Computed values

[RPA@r2SCAN] SrTiF₆ in R-3m: E_form = -3.75 eV per atom
[OFR2] In₇SnPb in P312: E_form = 0.02 eV per atom